Calculated properties

a mean-field microkinetic model on rev-vdW-DF2 (worse than guessing on published processes) gives Rh-on-Rh(211) thermal ALD, MeCpRh(CHD) pulse then H2 pulse (doses: 10 Pa for 2 s then 100 Pa for 10 s, with 5 s purges, chd: 1,3-cyclohexadiene) (remark: this model missed its lab check; every site acts as a step edge in the model; the precursor already loosens a ligand as it lands; the model has no sink for the precursor's carbon, so any that stays limits growth; by-products leave only because the model's crowding weakens their binding; unlimited, CVD-like growth from an endless supply of gas, with solid C favoured) a net per-cycle Rh growth at 400 °C of 42 atoms/nm².
DFT (PBEsol) gives a 5-atom Re cluster on bare ZrN(100) (lowest form found, unreacted with the surface) (remark: the same calculation in r2SCAN+rVV10 missed its lab check) a cluster binding energy per atom vs. separated adatoms on the surface (positive = bound) of 1.89 eV, an E_detach (one atom to an isolated adatom) of 2.64 eV, an excess energy per atom relative to the bulk metal of 2.07 eV, a mean adsorption energy per atom relative to free atoms (positive = exothermic) of 6.71 eV and a ΔE of fission into supported clusters of size 3 and 2 of 4.22 eV.
r²SCAN with a full core hole predicts that an O atom (of a hydroxyl; neighbours Ga at 1.85 Å (which has 4 O), In at 2.12 Å (6 O); H at 1.019 Å; 1.02 Å from the defect) at interstitial H (charge +1; as a hydroxyl; nearest metals Ga at 2.4 Å, Ga at 2.5 Å, In at 2.5 Å, Ga at 2.7 Å and Ga at 3.3 Å) in amorphous In-Ga-O with In:Ga = 1:5 (broadening width 1 eV, energies corrected to reproduce the experimental peak in ZnO) (remark: not checked against measurements; a learned potential made the glass) has a cross section at the 1st of 3 maxima in the O K-edge NEXAFS spectrum of 0.62 Mb, a cross section at the 2nd of 3 maxima in the O K-edge NEXAFS of 1.63 Mb and a σ_abs at the 3rd of 3 O K-edge peaks of 0.44 Mb.
rev-vdW-DF2 gives the reaction Ru(C2H5)Cp(CO)2* → RuCp(CO)2* + C2H5* on Ru(0001) precovered with 7.5 CO per nm² (slab cell with a surface area of 1.59 nm²) a length of the breaking Ru-C bond in the transition state of 2.63 Å, a modulus of the imaginary harmonic frequency of the transition structure on a rigid slab of 307 cm^-1, a net adsorbate charge at the transition state from Bader analysis of -0.48 e and a ZPE correction to the forward barrier of -0.07 eV.